Calculated properties

When a Zn atom (bonded to 4 O at 1.89 to 1.99 Å) in amorphous Ga-Zn oxide (Ga:Zn = 1:5) (defect-free, quenched sample 4) is calculated with r²SCAN with semicore states (remark: such values missed their lab check; a learned potential made the glass; the sign means little, as η is near 1), the ⁶⁷Zn NMR quadrupolar coupling parameter C_Q is -17.7 MHz. When a Zn atom (bonded to 4 O at 1.92 to 2.12 Å) in a-Ga-Zn-O (cation ratio Ga:Zn = 1:2) (quenched structure 6, no defects) is calculated with r²SCAN with semicore states (remark: such values missed their lab check; a learned potential made the glass), the ⁶⁷Zn NMR quadrupolar coupling parameter C_Q is 28.2 MHz. We ran DFT (r2SCAN) on a Zn atom (bonded to 4 O; 2.81 Å from the defect) at an O vacancy holding one H (charge -1; as H on metal; the missing O was bonded to 3 Zn; nearest metals Zn at 1.7 Å, Zn at 1.7 Å, Zn at 2.8 Å, Zn at 3.1 Å and In at 3.1 Å) in a-In-Zn-O (cation ratio In:Zn = 1:2) (remark: such values missed their lab check; a learned potential made the glass; it may ionize in a larger cell; metals trap two of the electrons, and in HSE06 such forms are almost never as stable as charge +1; includes a lasting rearrangement of the glass) and found that its ⁶⁷Zn NMR quadrupolar coupling parameter C_Q is 35.7 MHz and its EFG asymmetry parameter η is 0.67. We ran DFT (r2SCAN) on a Zn atom (bonded to 4 O; 3.37 Å from the defect) at an O vacancy (charge +2; the missing O was bonded to 1 In and 2 Zn; nearest metals In at 2.1 Å, Zn at 2.3 Å, Zn at 2.4 Å, Zn at 3.1 Å and Zn at 3.1 Å) in a-In-Zn-O (cation ratio In:Zn = 1:5) (remark: such values missed their lab check; a learned potential made the glass; the sign means little, as η is near 1) and found that its ⁶⁷Zn NMR quadrupolar coupling parameter C_Q is -13.3 MHz and its EFG asymmetry parameter η is 0.92.